Calculated properties

We ran rev-vdW-DF2 on H(ads) on Mo(321) with an existing (CH3)3CN coverage of 3.0 nm⁻² (1.67 nm² of surface per periodic cell) (remark: the layer has a lower arrangement that the search missed; the search may have missed a lower arrangement of the layer) and found that its d_min(H–Mo), adsorbate H to surface Mo is 1.89 Å.